Formula; Case; Functional; Remark; Log10 of the forward rate per second (at 125 °C); Log10 of the forward rate per second (at 400 °C); Log10 of the reverse rate per second (at 125 °C); Log10 of the reverse rate per second (at 400 °C)
N3≡Ga• dangling bond near the SiO2/GaN polar-face interfaces; 0.7 Å into the GaN from interface 1, the Ga face, (0001), of GaN against SiO2, total charge 0, reaction: among the atoms of Ga-Cl + H2O, a step that breaks Ga-O, Ga-O and Ga-Cl and forms Ga-Cl, Ga-O and Ga-O; r2SCAN+rVV10 + transition-state theory with a kT/h prefactor; "one path at one site in one model; a more direct path may be much lower; not checked against measurements"; -3.9; 3.2; -8.5; 0.5